Computed values

With r²SCAN+rVV10, we obtain for hexagonal Cr2AlC (0001) on top of TiSi2 (010) [Cmcm] a work of separation of 5.21 J m-2, a shortest film–substrate distance of 2.39 angstrom and a contact potential difference (CPD) of -0.58 eV.

Calculations on a film of orthorhombic YF3 (010) on cubic PbS (100) with r²SCAN+rVV10 with HSE06 band edges yield a hole barrier from YF3 into PbS of -6.67 eV.